Within HSE06, rutile titanium dioxide (with the lattice vectors of MoO2) is found to have a calculated bandgap energy of 3.0 eV. In experiments on unstrained TiO2 (rutile, P42/mnm), the band gap is 3.0 eV (direct).
Within LDA, GeSi2N4 [#11] (-1% biaxial strain parallel to (001)) is found to have a longest center-to-vertex distance in the Si coordination polyhedron of 1.730 Å and a strain component in the direction normal to (001) of 0.774 %.
Within HSE06+D3(BJ), KScHf2O6 [#38] is found to have a calculated bandgap energy of 5.2 eV.
CrWSb2 [P-3m1] was studied in MACE-MPA-0 (machine-learned potential) (remark: doubtful: it relaxed to a cell whose proportions differ from the given one's by over 8%), where its lowest optical phonon frequency at Γ (imaginary shown as negative) equals 135.9 cm-1.
YGa5N6 [#8] was studied in PBEsol, where its average of the 4 shortest interatomic distances from the Y site equals 2.173 Å.
Al5InN6 [P4/mmm] was studied in GW (G₀W₀@PBEsol), where its calculated bandgap energy equals 3.5 eV.
O3-sodium nickel oxide [#166] (external pressure of 5 GPa) was studied in SCAN, where its calculated bandgap energy equals 0.0 eV.
NiCu3 [#221] was studied in r2SCAN (remark: doubtful), where its DOS within ~0.2 eV of EF equals 0.508 states/eV per atom and its average Fermi velocity equals 4.599 10⁵ m/s.
Nb2W2SSe7 [#156] was studied in rev-vdW-DF2 (remark: doubtful: it includes the strain energy of another functional's geometry), where its ΔHf equals -0.7 eV per atom.
Ni6InAs [#123] (-1.2% biaxial strain parallel to (100)) was studied in rSCAN (remark: doubtful), where its DOS within ~0.2 eV of EF equals 0.577 states/eV per atom.
NaIn5S8 [#216] was studied in PET-MAD-S 1.6 (machine-learned potential), where its average volume per atom equals 24 A^3/atom.
Within PBE, C15 TaCo2 (uniaxially strained by +1.2% along [001]) is found to have a magnetic moment of 0.2 μB per atom.